[DFT-r2SCAN] melt-quenched amorphous InGaZnO4 (quench rate 3 K/ps), O atom (bonded to 1 In, 2 Ga and 1 Zn; 2.18 Å from the defect) at an O vacancy (charge +2; the missing O was bonded to 1 In, 1 Ga and 2 Zn; nearest metals Zn at 1.8 Å, Zn at 1.8 Å, Ga at 2.7 Å, In at 3.0 Å and Zn at 3.0 Å) (remark: not checked against measurements; a learned potential made the glass; includes a lasting rearrangement of the glass; without the cell's charged background, about 0.2 eV higher per unit of positive charge; with the core hole its sign may differ): initial-state O 1s binding-energy shift (relative to its element's mean in the defect-free film) = 1.08 eV, initial-state O 1s binding-energy shift (relative to the same atom without the defect) = 0.96 eV